First-principles data

At the HSE06 (relaxed in HSE06) level, substitutional Cl at the O site in a-InGaZnO with In:Ga:Zn = 2:3:1 (mean over sites, EF = E_CBM, vs. ½Cl2 and ½O2) (remark: a learned potential made the glass; not checked against measurements; some of its traps are shallow in r2SCAN, and may ionise in a larger cell) shows a formation energy (charge -1) of 3.17 eV.
According to r²SCAN+rVV10//rev-vdW-DF2, the CCCC/Mo(110) adsorption system (remark: the same calculation in rev-vdW-DF2 missed its lab check) has a formation energy (against CH4(g) and H2(g)) of 4.57 eV.
At the rev-vdW-DF2 level, Ru(cyclo[CH2CHCHCHCHCH])(PhEt) adsorbed on Ru(10-15) (PhEt: ethylbenzene) (remark: this method missed its lab check; some starts fell apart, so it may be short-lived) shows a formation energy (against Ru(s), CH4(g) and H2(g)) of 9.51 eV.
At the DFT-HSE06 level, an O vacancy in amorphous In-Ga-Zn oxide (In:Ga:Zn = 1:2:1) (mean over 4 sites with 1 In + 1 Ga + 1 Zn around the O site, Fermi level at the conduction band minimum, against ½O2) (remark: a learned potential made the glass; not checked against measurements) shows a formation energy (charge +2) of 4.49 eV.